Calculated properties

At the DFT (r2SCAN) level, C substituting for O, with H added, near the a-HfO2/a-InGa3Zn2O8 interface (1.9 Å deep in a-InGa3Zn2O8, measured from interface 1) (remark: one site in one model; a metastable level in HSE06; the glass itself may hold the carrier; the passivant doesn't stay bonded at the defect; includes a wider rearrangement of the stack; the same calculation in HSE06 missed its lab check) shows a defect level (+2/+1) above EV of a-InGa3Zn2O8 of 1.12 eV.